First-principles data

[r2SCAN+rVV10] the 180° domain wall on (010) in polar orthorhombic (Pca21) Hf0.5Zr0.5O2, with the tetragonal pattern reversed and the polar layers shifted by half a cell, cations ordered in planes that alternate along c, at -2% biaxial strain across the polar axis (remark: not checked against measurements): areal energy density of the domain wall = 348.9 mJ/m², barrier for the whole wall to move one step, with oxygen staying in its cation tetrahedron = 295.4 mJ/m², 0 K critical field E_c for uniform domain wall translation without oxygen leaving its cation tetrahedron = 24 MV/cm, ΔP across the wall (O staying in its cation tetrahedron) = 120.7 μC/cm2, excess thickness due to the domain wall = 6 pm
[r2SCAN on r2SCAN+rVV10 geometries] 180° domain boundary on (10-10) in wurtzite Al0.917Mg0.056Ta0.028N, zigzag IDB* wall, 1 random configuration, cell size 216 sites (remark: not checked against measurements): areal energy density of the domain wall = 227 mJ/m², average domain wall migration barrier per unit area for a one-step advance of a flat wall = 528 mJ/m²
[r2SCAN+rVV10] 180° domain boundary on (21-30) in wurtzite Al0.917Sc0.083N, kinked IDB*, kink spacing 2½ cells, migrating by kink motion, single random configuration of 216 sites (remark: not checked against measurements): areal energy density of the domain wall = 259 mJ/m²
[r2SCAN+rVV10] (010) 180° DW in polar Pca21-phase ZrO2, Pbca-like wall (tetragonal pattern reversed, polar layers in register), +2% biaxial strain across the polar axis (remark: not checked against measurements): areal energy density of the domain wall = 25.7 mJ/m², wall-migration energy barrier for a single step of the entire wall, with O moving across the cation plane = 208.6 mJ/m², field that removes the barrier for the whole wall to move at 0 K (with oxygen crossing the cation plane) = 12 MV/cm, polarisation change across the domain wall, with oxygen crossing the cation plane = 139.9 μC/cm2, excess thickness due to the domain wall = -4 pm
[r²SCAN] 180° domain boundary on (21-30) in wurtzite LiI, kinked IDB*, kink spacing 2½ cells, migrating by kink motion (remark: not checked against measurements): areal energy density of the domain wall = 26.4 mJ/m², energy barrier for domain-wall motion by one step, per unit area = 19.3 mJ/m², ΔP between the adjacent domains = 43.9 μC/cm2
[PBEsol on r2SCAN+rVV10 geometries] 180° domain boundary on (10-10) in wurtzite Al0.500Zn0.250Ti0.250N, zigzag IDB* wall, 1 random configuration, cell size 216 sites (remark: not checked against measurements): areal energy density of the domain wall = 167 mJ/m², average domain wall migration barrier per unit area for a one-step advance of a flat wall = 273 mJ/m²
[LDA on r2SCAN+rVV10 geometries] the 180° domain wall on (100) in polar orthorhombic (Pca21) HfO2, with the tetragonal pattern reversed and the polar layers in register, at -3% biaxial strain across the polar axis (remark: not checked against measurements): areal energy density of the domain wall = 115.9 mJ/m², wall-migration energy barrier for a single step of the entire wall, with O moving across the cation plane = 74.7 mJ/m²
[HSE06 on r2SCAN+rVV10 geometries] (010) 180° DW in polar Pca21-phase Hf0.750Ti0.250O2, tetragonal distortion pattern preserved across the wall, polar layers aligned, single random configuration of 216 sites (remark: not checked against measurements): areal energy density of the domain wall = 419 mJ/m², mean barrier for the wall to move one step, held flat (with oxygen staying in its cation tetrahedron) = 238 mJ/m²